{"formula": "MoW₂Te₄Se₂", "sg": "P3m1", "xc": "r2SCAN+SOC", "remark": "The undoped crystal's own electrons and holes change the coefficient by 10 μV/K or more up to 10¹⁸ per cm³ at 300 K, up to 10¹⁹ at 600 K and up to 10²⁰ at 900 K, and the second set's often at heavier doping and lower temperature too. Those values, of which some even have their sign reversed, hang on the gap, and on giving electrons and holes the same relaxation time. r2SCAN usually makes a gap too narrow. HSE06 gives these bands a gap of 0.38 eV", "undoped Seebeck coefficient (300 K) [μV/K]": -87, "undoped Seebeck coefficient (600 K) [μV/K]": -90, "undoped Seebeck coefficient (900 K) [μV/K]": -98}